Computed values

We ran PBEsol on RP-structured Ca₄Zr₃O₁₀ ((001) film at +2% biaxial strain, space group Pc, the ideal Ruddlesden-Popper cell's axes a ≤ b) (remark: the same calculation in r2SCAN+rVV10 missed its lab check; the Ruddlesden-Popper cell can't hold tilts that may lower it; the cell is polar, so this may be a frozen ferroelectric's response; r2SCAN+rVV10 missed a lab check of how strain shifts anatase's soft mode) and found that its frequency of the soft mode polarized along a is 197 1/cm, its soft-mode wavenumber along b is 197 1/cm, its soft-mode frequency along the c axis is 76 1/cm, its fraction of the a-axis ionic permittivity due to the soft mode is 0.08, its relative weight of the soft mode in the phonon part of the permittivity (E ∥ b) is 0.08 and its relative contribution of the soft mode to the lattice dielectric constant along c is 0.11.
We ran LDA on perovskite-type SrZrO₃ in which cerium replaces 1 of the zirconium atoms in 8 formula units (P1̄, stress-free, axes apc ≤ bpc ≤ cpc) (remark: the same calculation in r2SCAN+rVV10 missed its lab check) and found that its frequency of the soft mode polarized along a is 98 1/cm, its soft-mode wavenumber along b is 185 1/cm, its soft-mode frequency along the c axis is 151 1/cm, its fraction of the a-axis ionic permittivity due to the soft mode is 0.13, its relative weight of the soft mode in the phonon part of the permittivity (E ∥ b) is 0.13 and its relative contribution of the soft mode to the lattice dielectric constant along c is 0.09.
We ran LDA on the 8-formula-unit perovskite SrZrO₃ cell containing 1 Zn and 2 Nb in place of Zr atoms (stress-free P1̄ structure, most stable ordering found, pseudocubic frame with a ≤ b ≤ c) (remark: the same calculation in r2SCAN+rVV10 missed its lab check) and found that its frequency of the soft mode polarized along a is 159 1/cm, its soft-mode wavenumber along b is 171 1/cm, its soft-mode frequency along the c axis is 92 1/cm, its fraction of the a-axis ionic permittivity due to the soft mode is 0.10, its relative weight of the soft mode in the phonon part of the permittivity (E ∥ b) is 0.11 and its relative contribution of the soft mode to the lattice dielectric constant along c is 0.12.
We ran r2SCAN+rVV10 on perovskite BaZrO3 with 2 interstitial H and 1 Ba vacancy in 8 formula units (lowest arrangement found, stress-free, space group Pmm2, pseudocubic axes a ≤ b ≤ c) (remark: this method missed its lab check) and found that its frequency of the soft mode polarized along a is 122 1/cm, its soft-mode wavenumber along b is 208 1/cm, its soft-mode frequency along the c axis is 104 1/cm, its fraction of the a-axis ionic permittivity due to the soft mode is 0.10, its relative weight of the soft mode in the phonon part of the permittivity (E ∥ b) is 0.25 and its relative contribution of the soft mode to the lattice dielectric constant along c is 0.11.
We ran r2SCAN+rVV10 on NaTaO₃ with the perovskite structure (P21/c film in (111) orientation, strained -2% along both in-plane directions, a ≤ b ≤ c in the pseudocubic basis) (remark: this method missed its lab check; its force constants are noisier than usual; r2SCAN+rVV10 missed a lab check of how strain shifts anatase's soft mode; the soft mode is very sensitive to the pseudopotentials) and found that its frequency of the soft mode polarized along a is 137 1/cm, its soft-mode wavenumber along b is 113 1/cm, its soft-mode frequency along the c axis is 113 1/cm, its fraction of the a-axis ionic permittivity due to the soft mode is 0.82, its relative weight of the soft mode in the phonon part of the permittivity (E ∥ b) is 0.43 and its relative contribution of the soft mode to the lattice dielectric constant along c is 0.43.
We ran LDA on perovskite BaTiO3 with 2 K for Ba and 2 Nb for Ti in 8 formula units (one quasi-random cell, stress-free, space group Cm, pseudocubic axes a ≤ b ≤ c) (remark: the same calculation in r2SCAN+rVV10 missed its lab check; the cell is polar, so this may be a frozen ferroelectric's response) and found that its frequency of the soft mode polarized along a is 132 1/cm, its soft-mode wavenumber along b is 132 1/cm, its soft-mode frequency along the c axis is 165 1/cm, its fraction of the a-axis ionic permittivity due to the soft mode is 0.31, its relative weight of the soft mode in the phonon part of the permittivity (E ∥ b) is 0.31 and its relative contribution of the soft mode to the lattice dielectric constant along c is 0.40.
We ran LDA on anatase TiO2 with 1 In for Ti and 1 Cl for O in 16 formula units (lowest arrangement found, stress-free, space group Pm, the ideal anatase cell's axes a ≤ b) (remark: the same calculation in r2SCAN+rVV10 missed its lab check; the cell is polar, so this may be a frozen ferroelectric's response) and found that its frequency of the soft mode polarized along a is 51 1/cm, its soft-mode wavenumber along b is 130 1/cm, its soft-mode frequency along the c axis is 317 1/cm, its fraction of the a-axis ionic permittivity due to the soft mode is 0.27, its relative weight of the soft mode in the phonon part of the permittivity (E ∥ b) is 0.12 and its relative contribution of the soft mode to the lattice dielectric constant along c is 0.12.
We ran LDA on a (001) superlattice composed of the perovskites SrTiO₃ and CaTiO₃ (1/3 SL, zero-stress cell, space group 26 (Pmc2₁), pseudocubic frame, a ≤ b) (remark: the same calculation in r2SCAN+rVV10 missed its lab check; the cell is polar, so this may be a frozen ferroelectric's response; omits the quantum motion that keeps real SrTiO3 non-polar) and found that its frequency of the soft mode polarized along a is 60 1/cm, its soft-mode wavenumber along b is 60 1/cm, its soft-mode frequency along the c axis is 105 1/cm, its fraction of the a-axis ionic permittivity due to the soft mode is 0.42, its relative weight of the soft mode in the phonon part of the permittivity (E ∥ b) is 0.42 and its relative contribution of the soft mode to the lattice dielectric constant along c is 0.67.
When a Ruddlesden-Popper Sr₄Ti₃O₁₀ supercell (2 f.u.) containing 1 K on the Sr sublattice and 1 Ta on the Ti sublattice (lowest-energy ordering found, relaxed to zero stress, SG C2, in-plane axes of the ideal Ruddlesden-Popper cell labeled a ≤ b) is calculated with r2SCAN+rVV10 (remark: this method missed its lab check), the frequency of the soft mode polarized along a is 133 1/cm, the soft-mode wavenumber along b is 133 1/cm, the soft-mode frequency along the c axis is 240 1/cm, the fraction of the a-axis ionic permittivity due to the soft mode is 0.50, the relative weight of the soft mode in the phonon part of the permittivity (E ∥ b) is 0.33 and the relative contribution of the soft mode to the lattice dielectric constant along c is 0.12.
We ran r2SCAN+rVV10 on rock-salt MgO with 2 Ge for Mg and 2 Mg vacancies in 16 formula units (lowest arrangement found, stress-free, space group P4mm, pseudocubic axes a ≤ b ≤ c) (remark: this method missed its lab check; functionals disagree on whether it's polar; the cell is polar, so this may be a frozen ferroelectric's response) and found that its frequency of the soft mode polarized along a is 54 1/cm, its soft-mode wavenumber along b is 350 1/cm, its soft-mode frequency along the c axis is 350 1/cm, its fraction of the a-axis ionic permittivity due to the soft mode is 0.93, its relative weight of the soft mode in the phonon part of the permittivity (E ∥ b) is 0.21 and its relative contribution of the soft mode to the lattice dielectric constant along c is 0.21.
When perovskite BaTiO3 with 1 Sr for Ba and 1 Hf for Ti in 8 formula units (one quasi-random cell, stress-free, space group R3m, pseudocubic axes a ≤ b ≤ c) is calculated with LDA (remark: the same calculation in r2SCAN+rVV10 missed its lab check; the cell is polar, so this may be a frozen ferroelectric's response), the frequency of the soft mode polarized along a is 162 1/cm, the soft-mode wavenumber along b is 162 1/cm, the soft-mode frequency along the c axis is 162 1/cm, the fraction of the a-axis ionic permittivity due to the soft mode is 0.27, the relative weight of the soft mode in the phonon part of the permittivity (E ∥ b) is 0.27 and the relative contribution of the soft mode to the lattice dielectric constant along c is 0.27.
We ran PBEsol on anatase-phase TiO₂ in which 1 Y and 1 P replace Ti atoms in a cell of 16 formula units (minimum-energy configuration among those sampled, fully optimized, Pm symmetry, axes as in undistorted anatase, ordered a ≤ b) (remark: the same calculation in r2SCAN+rVV10 missed its lab check; the cell is polar, so this may be a frozen ferroelectric's response) and found that its frequency of the soft mode polarized along a is 47 1/cm, its soft-mode wavenumber along b is 112 1/cm, its soft-mode frequency along the c axis is 279 1/cm, its fraction of the a-axis ionic permittivity due to the soft mode is 0.40, its relative weight of the soft mode in the phonon part of the permittivity (E ∥ b) is 0.13 and its relative contribution of the soft mode to the lattice dielectric constant along c is 0.12.
When N-substituted BaTiO₃ perovskite (2 N replacing O, 1 O vacancy, 8-f.u. cell) (lowest-energy configuration found, zero stress, space group P1, pseudocubic axes with a ≤ b ≤ c) is calculated with r2SCAN+rVV10 (remark: this method missed its lab check; the cell is polar, so this may be a frozen ferroelectric's response), the frequency of the soft mode polarized along a is 84 1/cm, the soft-mode wavenumber along b is 177 1/cm, the soft-mode frequency along the c axis is 163 1/cm, the fraction of the a-axis ionic permittivity due to the soft mode is 0.31, the relative weight of the soft mode in the phonon part of the permittivity (E ∥ b) is 0.22 and the relative contribution of the soft mode to the lattice dielectric constant along c is 0.14.
We ran r2SCAN+rVV10 on the 8-formula-unit perovskite CaTiO₃ cell containing 2 Er in place of Ti and 1 vacant O site (lowest-energy configuration found, zero stress, space group P1, pseudocubic axes with a ≤ b ≤ c) (remark: this method missed its lab check; the cell is polar, so this may be a frozen ferroelectric's response) and found that its frequency of the soft mode polarized along a is 84 1/cm, its soft-mode wavenumber along b is 100 1/cm, its soft-mode frequency along the c axis is 216 1/cm, its fraction of the a-axis ionic permittivity due to the soft mode is 0.08, its relative weight of the soft mode in the phonon part of the permittivity (E ∥ b) is 0.06 and its relative contribution of the soft mode to the lattice dielectric constant along c is 0.06.
We ran LDA on perovskite SrHfO3 with 1 Ce for Hf in 8 formula units (stress-free, space group P-1, pseudocubic axes a ≤ b ≤ c) (remark: the same calculation in r2SCAN+rVV10 missed its lab check) and found that its frequency of the soft mode polarized along a is 121 1/cm, its soft-mode wavenumber along b is 215 1/cm, its soft-mode frequency along the c axis is 190 1/cm, its fraction of the a-axis ionic permittivity due to the soft mode is 0.14, its relative weight of the soft mode in the phonon part of the permittivity (E ∥ b) is 0.11 and its relative contribution of the soft mode to the lattice dielectric constant along c is 0.15.
When the 8-formula-unit perovskite BaZrO₃ cell containing 1 Ga and 1 Ta in place of Zr atoms (stress-free P4/m structure, most stable ordering found, pseudocubic frame with a ≤ b ≤ c) is calculated with PBEsol (remark: the same calculation in r2SCAN+rVV10 missed its lab check), the frequency of the soft mode polarized along a is 107 1/cm, the soft-mode wavenumber along b is 107 1/cm, the soft-mode frequency along the c axis is 116 1/cm, the fraction of the a-axis ionic permittivity due to the soft mode is 0.11, the relative weight of the soft mode in the phonon part of the permittivity (E ∥ b) is 0.11 and the relative contribution of the soft mode to the lattice dielectric constant along c is 0.56.
We ran r2SCAN+rVV10 on perovskite-type SrTiO₃ in which barium replaces 4 of the strontium atoms in 8 formula units (one quasi-random cell, (110) film clamped to the lattice of SrRuO3, space group Ama2, pseudocubic axes a ≤ b) (remark: this method missed its lab check; functionals give different space groups; for one orientation of the dopants; the cell is polar, so this may be a frozen ferroelectric's response; r2SCAN+rVV10 missed a lab check of how strain shifts anatase's soft mode; omits the quantum motion that keeps real SrTiO3 non-polar) and found that its frequency of the soft mode polarized along a is 158 1/cm, its soft-mode wavenumber along b is 158 1/cm, its soft-mode frequency along the c axis is 68 1/cm, its fraction of the a-axis ionic permittivity due to the soft mode is 0.23, its relative weight of the soft mode in the phonon part of the permittivity (E ∥ b) is 0.23 and its relative contribution of the soft mode to the lattice dielectric constant along c is 0.96.